Relaxed structures from a DFT study of these cases:
- H2 adsorbed on a full inhibitor layer of butyltrihydroxysilane (bound by Si(nBu)(OH)3 → SiC4H11O3* + ½ H2; 5.1 per nm²) on bare Ru(0001)
- the reaction C4H11O3Si* + H2 → Si(nBu)(OH)3 + H* at a full inhibitor layer of butyltrihydroxysilane (bound by Si(nBu)(OH)3 → SiC4H11O3* + ½ H2; 5.1 per nm²) on bare Ru(0001)

They can include metastable forms and reference structures, such as a clean host or a free molecule. Learned potentials proposed many of the starting structures, and made any amorphous part.

A slab (C32H88O24Ru100Si8), relaxed in r2SCAN+rVV10 with the first 50 atoms held:
252
Lattice="13.485 0 0 -6.7425 11.6784 0 0 0 32.5" pbc="T T F"
Ru 0 1.557 6
Ru 2.697 1.557 6
Ru 5.394 1.557 6
Ru 8.091 1.557 6
Ru 10.788 1.557 6
Ru -1.349 3.893 6
Ru 1.348 3.893 6
Ru 4.045 3.893 6
Ru 6.742 3.893 6
Ru 9.439 3.893 6
Ru -2.697 6.229 6
Ru 0 6.229 6
Ru 2.697 6.229 6
Ru 5.394 6.229 6
Ru 8.091 6.229 6
Ru -4.046 8.564 6
Ru -1.349 8.564 6
Ru 1.348 8.564 6
Ru 4.045 8.564 6
Ru 6.742 8.564 6
Ru -5.394 10.9 6
Ru -2.697 10.9 6
Ru 0 10.9 6
Ru 2.697 10.9 6
Ru 5.394 10.9 6
Ru 1.348 0.779 8.126
Ru 4.045 0.779 8.126
Ru 6.742 0.779 8.126
Ru 9.439 0.779 8.126
Ru 12.136 0.779 8.126
Ru 0 3.114 8.126
Ru 2.697 3.114 8.126
Ru 5.394 3.114 8.126
Ru 8.091 3.114 8.126
Ru 10.788 3.114 8.126
Ru -1.349 5.45 8.126
Ru 1.348 5.45 8.126
Ru 4.045 5.45 8.126
Ru 6.742 5.45 8.126
Ru 9.439 5.45 8.126
Ru -2.697 7.786 8.126
Ru 0 7.786 8.126
Ru 2.697 7.786 8.126
Ru 5.394 7.786 8.126
Ru 8.091 7.786 8.126
Ru -4.046 10.121 8.126
Ru -1.349 10.121 8.126
Ru 1.348 10.121 8.126
Ru 4.045 10.121 8.126
Ru 6.742 10.121 8.126
Ru 2.695 1.546 10.246
Ru 10.791 1.557 10.25
Ru 4.035 3.895 10.238
Ru 5.398 6.228 10.229
Ru 0 1.558 10.267
Ru 5.391 1.55 10.255
Ru 8.087 1.56 10.26
Ru -1.344 3.897 10.266
Ru 1.344 3.88 10.258
Ru 6.744 3.892 10.255
Ru 9.442 3.895 10.263
Ru -2.695 6.222 10.258
Ru 0 6.224 10.265
Ru 2.695 6.233 10.25
Ru 8.087 6.231 10.259
Ru -4.046 8.568 10.263
Ru -1.335 8.566 10.267
Ru 1.352 8.56 10.265
Ru 4.048 8.569 10.254
Ru 6.748 8.569 10.255
Ru -5.388 10.908 10.278
Ru -2.69 10.896 10.268
Ru 0.002 10.902 10.261
Ru 2.703 10.897 10.255
Ru 5.398 10.9 10.252
Ru 4.028 5.433 12.239
Ru 1.336 0.809 12.332
Ru 4.05 0.779 12.304
Ru 6.734 0.79 12.299
Ru 9.441 0.784 12.282
Ru 12.145 0.775 12.261
Ru -0.01 3.11 12.326
Ru 2.705 3.129 12.253
Ru 5.348 3.127 12.264
Ru 8.098 3.121 12.292
Ru 10.797 3.095 12.294
Ru 1.388 5.414 12.293
Ru 6.704 5.429 12.295
Ru -1.358 5.457 12.304
Ru 9.423 5.464 12.3
Ru -2.683 7.781 12.273
Ru 0.031 7.763 12.315
Ru 2.723 7.773 12.294
Ru 5.395 7.759 12.278
Ru 8.077 7.792 12.292
Ru -4.028 10.122 12.312
Ru -1.316 10.12 12.316
Ru 1.36 10.116 12.284
Ru 4.053 10.137 12.299
Ru 6.742 10.141 12.305
O 4.03 0.846 14.425
O 10.783 3.019 14.436
O 5.139 3.214 14.429
O 6.535 5.218 14.399
O -2.615 7.739 14.416
O 2.909 7.684 14.387
O 8.039 7.894 14.427
O -1.177 10.057 14.414
O 1.381 10.163 14.447
O 4.064 10.258 14.387
O 9.383 0.786 14.505
O 6.658 1 14.539
O 1.613 1.166 14.488
O -1.46 5.541 14.455
O 5.368 7.689 14.461
O -3.882 9.891 14.548
O 6.581 10.036 14.488
H 2.652 1.036 14.555
H 9.304 3.127 14.6
O 8.283 3.234 14.562
O -0.158 3.316 14.626
H 5.703 4.091 14.567
H 2.565 4.898 14.56
O 9.204 5.632 14.564
H 8.96 6.606 14.625
H -2.216 6.839 14.648
O 0.241 7.429 14.643
H 4.364 7.804 14.637
H -4.526 9.095 14.55
H 5.64 10.372 14.613
H 10.097 1.426 14.725
H 7.457 1.536 14.717
O 1.689 5.3 14.714
H -0.4 6.65 14.673
H 0.397 10.228 14.677
H 0.597 3.927 14.762
Si 2.747 10.877 15.044
H 12.347 1.414 15.134
Si 5.226 1.69 15.065
Si -1.614 4.048 15.064
Si 7.898 4.764 15.098
Si 6.671 8.473 15.068
Si -2.398 9.258 15.052
Si 1.736 6.944 15.158
O 12.73 0.761 15.733
Si 0.866 0.957 15.944
H -4.798 10.756 15.893
O -5.218 11.288 16.595
H 5.574 4.384 16.846
C 5.183 1.876 16.916
C -1.957 4.141 16.894
C 7.697 4.806 16.95
C 6.856 8.542 16.912
C -2.41 9.158 16.906
C 2.781 10.813 16.889
H 9.942 2.668 16.985
H 0.747 3.215 16.976
H -2.619 5.009 17.014
C 1.994 7.02 16.994
H -3.864 7.539 17.002
H 4.539 2.747 17.088
H 5.925 6.049 17.114
H 7.79 9.095 17.059
H 3.302 9.88 17.116
H 5.477 10.182 17.058
C 1.227 2.264 17.22
H 2.307 2.46 17.235
H 2.737 6.24 17.215
H 2.491 7.967 17.233
H 0.729 10.171 17.17
H 6.179 2.188 17.26
H 7.025 7.552 17.338
H -1.401 9.342 17.287
H -3.009 10.005 17.252
H 3.45 11.601 17.257
H 3.709 0.378 17.379
H 11.509 2.041 17.427
H 8.057 3.858 17.37
C 6.247 5.043 17.397
H 8.353 5.574 17.373
C 10.862 2.918 17.53
H -1.052 4.391 17.458
H 0.155 6.004 17.527
H -2.238 7.073 17.458
C -2.973 7.882 17.541
C 5.74 9.293 17.638
H 7.763 0.147 17.663
H 4.843 8.659 17.676
C 1.464 10.822 17.663
H -1.391 11.566 17.748
C 4.661 0.734 17.783
H 0.136 7.722 17.836
C 0.773 6.832 17.895
H -0.272 1.462 18.57
C 0.774 1.793 18.609
H 3.905 4.449 18.74
H 1.35 0.909 18.896
C 6.032 4.834 18.889
C 10.525 3.14 18.999
C -3.327 8.112 19.008
H 2.104 9.329 19.047
H 7.008 10.353 18.993
H 8.99 1.62 19.147
H 9.839 3.988 19.086
H 4.308 6.128 19.093
H -4.115 8.872 19.061
C 6.103 9.739 19.053
C 1.677 10.336 19.094
C 4.442 1.162 19.231
H 3.791 2.044 19.237
H 6.319 3.808 19.152
C 4.591 5.093 19.3
H 8.841 6.41 19.281
C 1.141 6.556 19.349
H 0.328 3.738 19.391
H 1.736 5.639 19.391
H -0.368 9.725 19.45
H 5.308 10.395 19.431
H 11.438 3.43 19.534
H 6.703 5.492 19.453
H -2.459 8.551 19.513
H 10.601 1.063 19.599
H 2.437 10.958 19.575
H 5.394 1.494 19.665
C 9.915 1.912 19.654
C 0.903 2.855 19.691
H -2.971 6.103 19.734
C -3.761 6.856 19.745
H 1.795 7.354 19.717
H 7.109 7.923 19.685
H -3.853 11.391 19.658
H 1.947 3.185 19.756
H -0.741 5.636 19.9
C 0.411 10.324 19.93
C 6.314 8.588 20.025
C 3.825 0.071 20.095
H 5.403 7.991 20.128
H 0.017 11.335 20.055
H -2.255 10.888 20.184
C -0.075 6.427 20.253
H -0.651 7.354 20.274
H 4.425 4.907 20.363
H 9.677 2.084 20.706
H -4.01 7.067 20.787
H 0.584 9.907 20.925
H -0.618 2.054 21.011
H 6.59 8.947 21.018
H 3.609 0.432 21.103
C 0.43 2.366 21.052
H 0.209 6.187 21.28
H 1.015 1.503 21.38
H 0.518 3.141 21.816

A slab (C32H88O24Ru100Si8), relaxed in r2SCAN+rVV10 with the first 50 atoms held:
252
Lattice="13.485 0 0 -6.7425 11.6784 0 0 0 32.5" pbc="T T F"
Ru 0 1.557 6
Ru 2.697 1.557 6
Ru 5.394 1.557 6
Ru 8.091 1.557 6
Ru 10.788 1.557 6
Ru -1.349 3.893 6
Ru 1.348 3.893 6
Ru 4.045 3.893 6
Ru 6.742 3.893 6
Ru 9.439 3.893 6
Ru -2.697 6.229 6
Ru 0 6.229 6
Ru 2.697 6.229 6
Ru 5.394 6.229 6
Ru 8.091 6.229 6
Ru -4.046 8.564 6
Ru -1.349 8.564 6
Ru 1.348 8.564 6
Ru 4.045 8.564 6
Ru 6.742 8.564 6
Ru -5.394 10.9 6
Ru -2.697 10.9 6
Ru 0 10.9 6
Ru 2.697 10.9 6
Ru 5.394 10.9 6
Ru 1.348 0.779 8.126
Ru 4.045 0.779 8.126
Ru 6.742 0.779 8.126
Ru 9.439 0.779 8.126
Ru 12.136 0.779 8.126
Ru 0 3.114 8.126
Ru 2.697 3.114 8.126
Ru 5.394 3.114 8.126
Ru 8.091 3.114 8.126
Ru 10.788 3.114 8.126
Ru -1.349 5.45 8.126
Ru 1.348 5.45 8.126
Ru 4.045 5.45 8.126
Ru 6.742 5.45 8.126
Ru 9.439 5.45 8.126
Ru -2.697 7.786 8.126
Ru 0 7.786 8.126
Ru 2.697 7.786 8.126
Ru 5.394 7.786 8.126
Ru 8.091 7.786 8.126
Ru -4.046 10.121 8.126
Ru -1.349 10.121 8.126
Ru 1.348 10.121 8.126
Ru 4.045 10.121 8.126
Ru 6.742 10.121 8.126
Ru 2.695 1.545 10.248
Ru 10.791 1.557 10.249
Ru 4.035 3.896 10.238
Ru 5.398 6.228 10.229
Ru 0 1.558 10.269
Ru 5.39 1.55 10.255
Ru 8.087 1.56 10.259
Ru -1.343 3.897 10.266
Ru 1.344 3.879 10.26
Ru 6.743 3.892 10.255
Ru 9.442 3.896 10.262
Ru -2.695 6.222 10.257
Ru 0 6.223 10.265
Ru 2.695 6.233 10.25
Ru 8.086 6.231 10.259
Ru -4.046 8.569 10.263
Ru -1.335 8.566 10.266
Ru 1.352 8.56 10.264
Ru 4.048 8.568 10.253
Ru 6.748 8.571 10.255
Ru -5.388 10.909 10.281
Ru -2.69 10.896 10.269
Ru 0.003 10.902 10.261
Ru 2.702 10.898 10.254
Ru 5.399 10.901 10.252
Ru 4.027 5.432 12.24
Ru 1.335 0.807 12.338
Ru 4.05 0.78 12.307
Ru 6.735 0.79 12.297
Ru 9.441 0.784 12.283
Ru 12.144 0.775 12.261
Ru -0.011 3.107 12.33
Ru 2.705 3.129 12.254
Ru 5.347 3.127 12.265
Ru 8.097 3.122 12.29
Ru 10.796 3.094 12.29
Ru 1.386 5.412 12.292
Ru 6.702 5.431 12.296
Ru -1.358 5.455 12.304
Ru 9.422 5.466 12.3
Ru -2.681 7.78 12.271
Ru 0.031 7.762 12.314
Ru 2.723 7.773 12.295
Ru 5.395 7.761 12.277
Ru 8.077 7.795 12.29
Ru -4.025 10.121 12.316
Ru -1.314 10.119 12.314
Ru 1.362 10.116 12.284
Ru 4.054 10.136 12.293
Ru 6.742 10.143 12.307
O 4.039 0.843 14.43
O 10.769 3.016 14.424
O 5.143 3.208 14.433
O 6.527 5.222 14.402
O -2.612 7.735 14.408
O 2.911 7.683 14.39
O 8.037 7.907 14.417
O -1.165 10.052 14.407
O 4.077 10.264 14.376
O 9.384 0.78 14.517
O 6.666 0.992 14.524
O 1.609 1.127 14.502
O 8.279 3.236 14.547
H 2.568 4.883 14.54
O -1.466 5.538 14.453
O 5.368 7.699 14.458
O 6.579 10.053 14.498
O 1.391 10.16 14.45
H 2.647 1.016 14.557
H 9.304 3.129 14.587
H 5.7 4.088 14.572
O 9.192 5.639 14.564
H 8.942 6.613 14.621
H -2.216 6.831 14.64
O 0.246 7.418 14.642
H 4.364 7.807 14.636
H -4.516 9.1 14.559
O -3.867 9.89 14.562
H 5.629 10.376 14.615
H 10.098 1.425 14.726
H 7.47 1.517 14.709
O -0.179 3.313 14.656
O 1.695 5.289 14.71
H -0.398 6.642 14.673
H 0.407 10.223 14.678
H 0.572 3.932 14.773
Si -2.382 9.249 15.05
Si 2.76 10.869 15.046
Si 5.24 1.683 15.065
Si -1.64 4.048 15.068
Si 7.891 4.761 15.094
Si 6.67 8.486 15.063
H 12.386 1.413 15.227
Si 1.741 6.931 15.155
O 12.772 0.791 15.854
H -4.767 10.755 15.934
Si 0.915 0.964 15.993
H 1.455 3.304 16.629
O -5.177 11.287 16.642
C 5.244 1.857 16.918
C -2.072 4.168 16.876
H 5.562 4.414 16.874
C 7.7 4.768 16.947
H -2.817 4.975 16.906
C 6.912 8.472 16.9
C -2.35 9.123 16.9
C 2.834 10.769 16.889
H 9.945 2.579 16.956
C 1.976 7.007 16.992
H -3.893 7.592 17.013
H 7.785 9.117 17.049
C 1.468 2.336 17.139
H 4.605 2.724 17.12
H 3.383 9.843 17.086
H 6.251 2.168 17.232
H 5.972 6.059 17.186
H 2.903 6.455 17.204
H 7.238 7.47 17.194
H 0.811 10.055 17.196
H 2.527 2.109 17.308
H 8.034 3.796 17.33
H 2.18 8.045 17.272
H -1.32 9.245 17.253
H -2.892 9.993 17.279
H 3.49 11.566 17.259
H 3.807 0.328 17.4
C 6.268 5.036 17.428
H 8.387 5.498 17.389
H -2.288 7.016 17.402
H 11.527 2.093 17.505
C 10.813 2.922 17.534
H -1.234 4.543 17.47
H 0.575 5.443 17.495
C -2.965 7.869 17.528
H 5.522 9.979 17.546
H 7.789 0.044 17.67
H -0.064 7.065 17.69
H 4.914 8.338 17.734
C 1.526 10.735 17.678
H -1.281 11.545 17.74
C 4.758 0.702 17.79
C 0.833 6.451 17.841
C 5.813 8.963 17.834
H -0.153 3.028 18.395
C 0.774 2.46 18.505
H -0.342 0.621 18.622
H 3.939 4.52 18.81
C 6.085 4.79 18.919
C 10.381 3.17 18.975
H 9.653 3.987 18.999
C -3.254 8.087 19.009
H 1.318 0.477 19.132
H 8.901 1.594 19.084
H 6.33 3.745 19.143
H -3.96 8.92 19.103
H 2.262 9.301 19.077
C 1.762 10.275 19.112
C 0.448 1.134 19.186
C 4.552 1.116 19.245
H 1.408 3.055 19.177
H 4.435 6.161 19.225
H 3.888 1.991 19.27
C 1.154 6.384 19.332
H 8.735 6.547 19.277
C 6.267 8.969 19.29
C 4.67 5.103 19.379
H 7.139 9.627 19.375
H 6.803 5.397 19.483
H 1.973 5.676 19.485
H -2.334 8.422 19.502
H -0.235 9.518 19.467
H 10.51 1.111 19.623
C 9.788 1.933 19.627
H 11.245 3.52 19.553
H 6.613 7.964 19.561
H 2.473 10.95 19.595
H 5.506 1.456 19.669
H -3.109 6.023 19.653
C -3.803 6.863 19.721
H 1.526 7.359 19.665
H -3.718 11.323 19.674
H -0.436 5.007 19.862
C 0.497 10.178 19.942
H 4.825 10.421 19.998
C 3.96 0.007 20.105
H -0.854 6.708 20.078
H 0.033 11.16 20.054
C -0.046 5.979 20.175
H 4.318 8.748 20.217
H -2.112 10.83 20.174
C 5.18 9.419 20.253
H 4.521 4.879 20.438
C 0.024 1.315 20.635
H -0.849 1.968 20.715
H 9.496 2.115 20.663
H -3.986 7.062 20.779
H 0.696 9.788 20.943
H 3.75 0.353 21.119
H 13.254 0.362 21.104
H 0.828 1.77 21.219
H 0.212 5.906 21.234
H 5.539 9.445 21.284

A slab (C28H78O21Ru100Si7), relaxed in r2SCAN+rVV10 with the first 50 atoms held:
234
Lattice="13.485 0 0 -6.7425 11.6784 0 0 0 32.5" pbc="T T F"
Ru 0 1.557 6
Ru 2.697 1.557 6
Ru 5.394 1.557 6
Ru 8.091 1.557 6
Ru 10.788 1.557 6
Ru -1.349 3.893 6
Ru 1.348 3.893 6
Ru 4.045 3.893 6
Ru 6.742 3.893 6
Ru 9.439 3.893 6
Ru -2.697 6.229 6
Ru 0 6.229 6
Ru 2.697 6.229 6
Ru 5.394 6.229 6
Ru 8.091 6.229 6
Ru -4.046 8.564 6
Ru -1.349 8.564 6
Ru 1.348 8.564 6
Ru 4.045 8.564 6
Ru 6.742 8.564 6
Ru -5.394 10.9 6
Ru -2.697 10.9 6
Ru 0 10.9 6
Ru 2.697 10.9 6
Ru 5.394 10.9 6
Ru 1.348 0.779 8.126
Ru 4.045 0.779 8.126
Ru 6.742 0.779 8.126
Ru 9.439 0.779 8.126
Ru 12.136 0.779 8.126
Ru 0 3.114 8.126
Ru 2.697 3.114 8.126
Ru 5.394 3.114 8.126
Ru 8.091 3.114 8.126
Ru 10.788 3.114 8.126
Ru -1.349 5.45 8.126
Ru 1.348 5.45 8.126
Ru 4.045 5.45 8.126
Ru 6.742 5.45 8.126
Ru 9.439 5.45 8.126
Ru -2.697 7.786 8.126
Ru 0 7.786 8.126
Ru 2.697 7.786 8.126
Ru 5.394 7.786 8.126
Ru 8.091 7.786 8.126
Ru -4.046 10.121 8.126
Ru -1.349 10.121 8.126
Ru 1.348 10.121 8.126
Ru 4.045 10.121 8.126
Ru 6.742 10.121 8.126
Ru 2.69 1.551 10.247
Ru 5.392 1.554 10.248
Ru 8.084 1.559 10.243
Ru 10.794 1.561 10.247
Ru 4.039 3.888 10.248
Ru 6.744 3.895 10.247
Ru 2.694 6.229 10.249
Ru 5.394 6.228 10.227
Ru 4.043 8.575 10.249
Ru 0.002 10.903 10.243
Ru 0.007 1.559 10.276
Ru -1.342 3.893 10.268
Ru 1.344 3.877 10.26
Ru 9.443 3.895 10.263
Ru -2.695 6.223 10.263
Ru -0.004 6.222 10.266
Ru 8.088 6.232 10.262
Ru -4.047 8.565 10.263
Ru -1.342 8.568 10.264
Ru 1.348 8.562 10.256
Ru 6.751 8.576 10.258
Ru -5.393 10.909 10.282
Ru -2.694 10.899 10.253
Ru 2.705 10.897 10.251
Ru 5.397 10.902 10.262
Ru 4.074 0.802 12.273
Ru 6.707 0.805 12.258
Ru 9.429 0.79 12.268
Ru 12.148 0.78 12.266
Ru 0.006 3.101 12.344
Ru 2.744 3.1 12.308
Ru 5.383 3.086 12.3
Ru 8.069 3.098 12.295
Ru 10.799 3.097 12.301
Ru 1.37 5.422 12.289
Ru 4.047 5.415 12.266
Ru 6.701 5.43 12.284
Ru -1.362 5.452 12.307
Ru 9.416 5.462 12.311
Ru -2.686 7.785 12.28
Ru 0.027 7.767 12.307
Ru 2.714 7.775 12.281
Ru 5.386 7.763 12.254
Ru 8.073 7.799 12.309
Ru -4.016 10.124 12.3
Ru 1.351 10.126 12.272
Ru 4.045 10.142 12.314
Ru 6.733 10.147 12.326
Ru -1.321 10.155 12.309
Ru 1.365 0.795 12.354
H 3.939 3.911 13.45
O 6.482 5.24 14.304
O 9.381 0.823 14.434
O 10.785 3.021 14.431
O -1.468 5.54 14.447
O 2.871 7.719 14.375
O 5.298 7.68 14.368
O -2.614 7.779 14.446
O -1.198 10.162 14.412
O 1.347 10.216 14.419
O 4.018 10.274 14.444
O 8.206 3.208 14.486
O 8.008 7.94 14.478
O -3.866 9.931 14.538
O 1.686 0.639 14.623
H 9.197 3.093 14.594
H 2.555 4.931 14.555
O 9.15 5.6 14.558
H -0.431 6.654 14.627
O 0.202 7.444 14.585
H 4.285 7.782 14.568
H -4.557 9.176 14.6
O 6.509 10.035 14.576
H -4.548 11.471 14.615
H 10.077 1.481 14.674
O -0.144 3.316 14.656
O 1.678 5.332 14.719
H 8.923 6.567 14.65
H -2.227 6.878 14.678
H 0.361 10.255 14.65
H 5.542 10.342 14.66
H 0.595 3.948 14.786
Si 7.794 4.723 15.028
Si 6.579 8.434 15.045
Si 2.698 10.95 15.044
Si -1.62 4.045 15.072
Si 1.692 6.976 15.135
Si -2.38 9.306 15.057
H 12.552 1.466 15.277
O 12.843 0.89 15.995
Si 0.989 0.803 16.128
H 1.902 3.05 16.354
H 0.353 11.537 16.476
H -5.935 10.367 16.724
H 5.485 5.055 16.817
C -1.978 4.201 16.891
C 7.62 4.709 16.877
H -2.699 5.032 16.936
C 6.427 8.252 16.889
C -2.313 9.29 16.905
C 2.464 11.085 16.874
C 1.834 2.19 17.028
H 5.919 3.375 16.997
C 1.824 7.172 16.969
H 4.317 8.703 17.005
O -5.427 11.134 17.004
H 10.035 2.624 17.07
H 6.322 7.172 17.056
H -4.11 8.091 17.1
C 7.868 0.088 17.222
H 7.991 1.177 17.172
H 2.872 1.862 17.177
H 1.769 8.249 17.171
H -1.266 9.242 17.228
H -2.688 10.269 17.231
H 8.317 3.977 17.3
C 6.191 4.386 17.327
H 7.934 5.68 17.282
H 2.828 6.86 17.284
H 2.491 10.084 17.311
H 3.301 11.624 17.33
H -1.098 4.561 17.431
H -0.237 6.719 17.432
H -2.637 7.218 17.429
H 7.353 8.525 17.411
H 5.34 10.058 17.418
C 5.238 8.971 17.535
H 11.62 2.167 17.636
C 10.908 2.998 17.622
H 0.862 5.366 17.641
C -3.129 8.187 17.581
C 0.764 6.447 17.793
H 5.318 0.399 18.212
H 0.187 2.925 18.225
C 1.228 2.615 18.372
H 0.356 10.292 18.574
C 0.587 11.364 18.591
H 1.759 3.5 18.743
C 5.997 4.5 18.834
H 3.868 4.89 18.754
C 6.09 0.478 18.982
H 4.273 3.192 18.987
C 10.493 3.343 19.048
H 9.81 4.2 19.024
C 5.102 8.625 19.015
H 0.703 0.667 19.134
H 6.329 1.539 19.096
H 4.98 7.539 19.111
C -3.322 8.431 19.073
H 8.915 1.882 19.242
H 6.285 5.509 19.154
H -3.836 9.39 19.205
H 6.688 3.818 19.344
C 4.564 4.211 19.257
C 0.848 6.753 19.284
H 8.378 7.226 19.342
H 2.986 9.031 19.288
H 1.369 11.488 19.348
H 0.751 7.836 19.43
C 1.274 1.543 19.456
H -2.337 8.546 19.543
H 6.045 8.871 19.518
H 2.308 1.197 19.574
H -2.11 3.677 19.605
H -3.602 6.354 19.632
H 1.848 6.486 19.648
H 4.027 10.415 19.607
H -1.216 6.27 19.728
C 3.947 9.331 19.712
H 10.484 1.311 19.81
C 9.824 2.183 19.768
C -4.1 7.319 19.761
H 5.662 0.128 19.923
H -0.092 4.939 20.003
C -0.215 6.022 20.09
H 4.423 4.326 20.334
H -0.308 2.355 20.696
C 0.739 2.053 20.786
H 9.545 2.443 20.791
H -4.201 7.499 20.833
H 3.924 9.099 20.778
H 1.304 2.923 21.131
H -0.169 6.278 21.15
H 0.796 1.29 21.565

A slab (C28H78O21Ru100Si7), relaxed in r2SCAN+rVV10 with the first 50 atoms held:
234
Lattice="13.485 0 0 -6.7425 11.6784 0 0 0 32.5" pbc="T T F"
Ru 0 1.557 6
Ru 2.697 1.557 6
Ru 5.394 1.557 6
Ru 8.091 1.557 6
Ru 10.788 1.557 6
Ru -1.348 3.893 6
Ru 1.348 3.893 6
Ru 4.045 3.893 6
Ru 6.742 3.893 6
Ru 9.44 3.893 6
Ru -2.697 6.228 6
Ru 0 6.228 6
Ru 2.697 6.228 6
Ru 5.394 6.228 6
Ru 8.091 6.228 6
Ru -4.045 8.564 6
Ru -1.348 8.564 6
Ru 1.348 8.564 6
Ru 4.045 8.564 6
Ru 6.742 8.564 6
Ru -5.394 10.9 6
Ru -2.697 10.9 6
Ru 0 10.9 6
Ru 2.697 10.9 6
Ru 5.394 10.9 6
Ru 1.348 0.779 8.126
Ru 4.045 0.779 8.126
Ru 6.742 0.779 8.126
Ru 9.44 0.779 8.126
Ru 12.136 0.779 8.126
Ru 0 3.114 8.126
Ru 2.697 3.114 8.126
Ru 5.394 3.114 8.126
Ru 8.091 3.114 8.126
Ru 10.788 3.114 8.126
Ru -1.348 5.45 8.126
Ru 1.348 5.45 8.126
Ru 4.045 5.45 8.126
Ru 6.742 5.45 8.126
Ru 9.44 5.45 8.126
Ru -2.697 7.786 8.126
Ru 0 7.786 8.126
Ru 2.697 7.786 8.126
Ru 5.394 7.786 8.126
Ru 8.091 7.786 8.126
Ru -4.045 10.121 8.126
Ru -1.348 10.121 8.126
Ru 1.348 10.121 8.126
Ru 4.045 10.121 8.126
Ru 6.742 10.121 8.126
Ru 8.086 1.559 10.243
Ru 10.794 1.559 10.247
Ru 6.748 3.897 10.24
Ru 5.395 6.227 10.224
Ru 4.044 8.575 10.25
Ru 0.002 10.902 10.245
Ru 0.008 1.56 10.276
Ru 2.692 1.554 10.255
Ru 5.391 1.555 10.259
Ru -1.341 3.892 10.27
Ru 1.344 3.88 10.261
Ru 4.037 3.888 10.251
Ru 9.443 3.894 10.264
Ru -2.695 6.222 10.263
Ru -0.002 6.22 10.266
Ru 2.695 6.227 10.253
Ru 8.087 6.232 10.262
Ru -4.047 8.565 10.263
Ru -1.341 8.567 10.265
Ru 1.348 8.559 10.258
Ru 6.752 8.575 10.257
Ru -5.392 10.909 10.282
Ru -2.692 10.896 10.251
Ru 2.706 10.895 10.251
Ru 5.398 10.901 10.261
Ru 4.075 0.795 12.291
Ru 6.722 0.795 12.26
Ru 9.43 0.788 12.268
Ru 12.15 0.78 12.265
Ru 0.004 3.101 12.344
Ru 2.736 3.116 12.305
Ru 5.393 3.1 12.298
Ru 8.073 3.096 12.292
Ru 10.799 3.093 12.301
Ru 1.384 5.413 12.297
Ru 4.043 5.422 12.251
Ru 6.693 5.426 12.278
Ru -1.363 5.451 12.307
Ru 9.412 5.462 12.309
Ru -2.686 7.783 12.281
Ru 0.028 7.763 12.308
Ru 2.714 7.774 12.283
Ru 5.387 7.762 12.254
Ru 8.074 7.8 12.309
Ru -4.018 10.125 12.3
Ru 1.351 10.124 12.272
Ru 4.045 10.14 12.314
Ru 6.732 10.146 12.324
Ru -1.321 10.152 12.308
Ru 1.355 0.791 12.355
H 4.038 2.339 13.418
O 6.433 5.191 14.292
O 9.376 0.817 14.435
O 10.775 3.019 14.432
O -1.478 5.537 14.448
O 2.872 7.704 14.378
O 5.301 7.674 14.373
O -2.617 7.779 14.446
O -1.198 10.159 14.414
O 1.347 10.209 14.421
O 4.016 10.268 14.446
O 8.196 3.198 14.485
O 8.003 7.939 14.48
O -3.868 9.933 14.539
O 1.66 0.637 14.62
H 9.188 3.094 14.595
H 2.552 4.925 14.561
O 9.112 5.596 14.555
H -0.436 6.644 14.621
H 8.887 6.564 14.65
O 0.2 7.434 14.578
H 4.289 7.776 14.572
H -4.558 9.179 14.6
O 6.505 10.037 14.574
H -4.559 11.478 14.615
H 10.067 1.481 14.676
O -0.152 3.313 14.656
H -2.235 6.877 14.68
H 0.36 10.247 14.65
H 5.536 10.343 14.658
H 0.588 3.942 14.79
O 1.679 5.323 14.753
Si 7.76 4.709 15.021
Si 6.577 8.439 15.048
Si 2.696 10.945 15.047
Si -1.628 4.041 15.072
Si 1.688 6.973 15.141
Si -2.383 9.305 15.059
H 12.53 1.445 15.281
O 12.831 0.889 16.01
Si 0.979 0.808 16.13
H 1.882 3.061 16.34
H 0.348 11.511 16.488
H -5.913 10.369 16.729
H 5.457 5.072 16.836
C -1.979 4.197 16.892
C 7.589 4.712 16.871
H -2.687 5.038 16.944
C 6.434 8.267 16.895
C -2.326 9.286 16.906
C 2.464 11.081 16.877
C 1.825 2.202 17.017
H 5.881 3.389 17.007
C 1.794 7.2 16.973
H 4.323 8.716 17.035
O -5.423 11.147 17.012
H 10.008 2.644 17.077
H 6.331 7.189 17.072
H -4.12 8.075 17.061
C 7.866 0.078 17.225
H 7.981 1.167 17.16
H 2.867 1.88 17.156
H 1.717 8.278 17.157
H -1.282 9.234 17.239
H -2.699 10.267 17.228
H 8.289 3.984 17.297
C 6.163 4.398 17.336
H 7.909 5.687 17.262
H 2.799 6.91 17.309
H 2.499 10.082 17.318
H 3.3 11.628 17.328
H -1.091 4.541 17.428
H -0.266 6.724 17.417
H 7.364 8.543 17.406
H 5.351 10.076 17.419
H -2.653 7.219 17.455
C 5.252 8.991 17.548
H 11.592 2.156 17.62
C 10.895 2.998 17.62
C -3.156 8.187 17.575
H 0.847 5.388 17.654
C 0.734 6.469 17.792
H 5.312 0.365 18.225
H 0.182 2.911 18.236
C 1.233 2.627 18.366
H 0.376 10.295 18.605
C 0.596 11.37 18.603
H 1.749 3.528 18.72
C 5.986 4.508 18.846
H 3.859 4.914 18.804
C 6.091 0.477 18.984
H 4.257 3.208 18.999
H 9.834 4.208 19.046
C 5.14 8.661 19.034
H 6.316 1.544 19.065
C 10.506 3.341 19.054
H 5.019 7.576 19.146
C -3.406 8.454 19.055
H 0.765 0.676 19.159
H 6.281 5.515 19.166
H -3.926 9.414 19.152
H 8.907 1.907 19.28
H 6.681 3.822 19.345
C 4.557 4.22 19.284
C 0.799 6.792 19.28
H 8.294 7.238 19.262
H 3.03 9.086 19.324
H 0.676 7.874 19.414
H 1.379 11.516 19.354
C 1.324 1.568 19.459
H 6.091 8.912 19.52
H 2.368 1.246 19.558
H -2.083 3.661 19.597
H -2.44 8.578 19.56
H 4.088 10.462 19.629
H -1.258 6.27 19.722
H 9.787 6.389 19.653
H 1.802 6.553 19.655
C -4.209 7.352 19.73
C 3.998 9.379 19.739
H 10.482 1.302 19.791
C 9.837 2.185 19.779
H 5.677 0.15 19.94
H -0.106 4.964 20.005
C -0.252 6.044 20.087
H 4.432 4.315 20.365
H -0.243 2.375 20.722
C 0.808 2.082 20.796
H 9.597 2.437 20.814
H 9.115 7.56 20.79
H 3.981 9.15 20.806
H 1.372 2.96 21.124
H -0.213 6.307 21.146
H 0.886 1.324 21.577
